Simulation summary

With DFT (r2SCAN), we obtain for GdNiAl in P-62m, #189 an E_form of -0.5 eV/atom.

Calculations on Cs2AgF6 in Cmc2_1, #36 with DFT (r2SCAN) yield an E_form of -2.0 eV/atom.